Task: estimate the r²SCAN result for CMo₂ (#164) (under biaxial strain of -0.75% in the (101̄0) plane).
Answer: lowest zone-centre optic mode frequency (negative when imaginary) 195.7 cm⁻¹

Task: estimate the PET-MAD-S 1.6 (machine-learned potential) result for InB₃As₄ (#115).
Answer: lowest zone-centre optic mode frequency (negative when imaginary) 71.44 cm⁻¹

Task: estimate the PBEsol result for CoPdAg₂In (#156) (under biaxial strain of +2.4% in the (0001) plane).
Answer: lowest zone-centre optic mode frequency (negative when imaginary) 82.42 cm⁻¹

Q: What does PBEsol give for BaScSiF (#129)?
A: The lowest zone-centre optic mode frequency (negative when imaginary) is 64.63 cm⁻¹.

Q: What does r2SCAN+D3(BJ) give for CuCOBr (#31)?
A: The lowest zone-centre optic mode frequency (negative when imaginary) is 57.10 cm⁻¹.

Q: What does HSE06 give for Au₂Cu₂SnSb (#107)?
A: The lowest zone-centre optic mode frequency (negative when imaginary) is 35.40 cm⁻¹.

Q: What does PET-OMAD-S (machine-learned potential) give for Li₂ZnAsS₄ (#121)?
A: The lowest zone-centre optic mode frequency (negative when imaginary) is 78.97 cm⁻¹.

Q: What does HSE06 give for L12 Ni₃Al (under biaxial strain of +1.2% in the (110) plane)?
A: The lowest zone-centre optic mode frequency (negative when imaginary) is 207.4 cm⁻¹.